Calculated properties

An O atom (bonded to 2 Ga and 1 Zn; 2.78 Å from the defect) at an O vacancy (charge +2; the missing O was bonded to 2 Ga and 1 Zn; nearest metals Ga at 2.2 Å, Zn at 2.3 Å, Ga at 2.6 Å, Zn at 3.0 Å and Ga at 3.3 Å) in amorphous InGaZnO4 of low density (5.24 g/cm³) was studied in HSE06 on r2SCAN geometries (remark: such values missed their lab check; a learned potential made the glass; the structure isn't a minimum in HSE06; includes a lasting rearrangement of the glass), where its ¹⁷O quadrupolar coupling constant C_Q equals 5.99 MHz.